Calculated properties

Crystal & Case & Method & Remark & σ_ideal/σ_ideal,bulk − 1, bulk pulled the same way in its primitive cell [%] \\
\hline
Σ59 (553)[1-10] symmetric tilt grain boundary in fcc Cu & T = 0 K, tension along the boundary normal with fixed in-plane cell, bicrystal of 50 sites, 2.5 Å wide at its narrowest, 12 Å boundary separation & RPBE & not checked against measurements & -47.1 \\